[LAK on r2SCAN geometries] InGaZnO4 in the amorphous phase, In atom (bonded to 5 O; to 6 O without the defect; 2.17 Å from the defect) at an O vacancy holding one H (charge -1; as H on metal; the missing O was bonded to 3 In and 1 Ga; nearest metals In at 1.6 Å, In at 1.8 Å, In at 2.2 Å, Zn at 3.5 Å and Ga at 3.6 Å) (remark: such values missed their lab check, which had only other elements; a learned potential made the glass; metals trap two of the electrons, and in HSE06 such forms are almost never as stable as charge +1): QCC C_Q for In-115 = -154 MHz